When NiIr2Cu3 [Pmmm, No. 47] is calculated with LDA, the softest optical mode frequency at q = 0 (negative if unstable) is 77.45 cm⁻¹.
We ran rev-vdW-DF2 on CeOI2 [R3m, No. 160] and found that its softest optical mode frequency at q = 0 (negative if unstable) is 62.40 cm⁻¹.
When In3GaSb4 [R-3m, No. 166] is calculated with MACE-MPA-0 (machine-learned potential), the softest optical mode frequency at q = 0 (negative if unstable) is 41.04 cm⁻¹.
We ran PET-MAD-S 1.6+D3(BJ) (machine-learned potential) on CaMgGe2P4 [I-4, No. 82] and found that its softest optical mode frequency at q = 0 (negative if unstable) is 95.03 cm⁻¹.